W16AgAu [C2/m, No. 12] by r2SCAN → mean W-site bond distance (CN = 14) 2.935 Å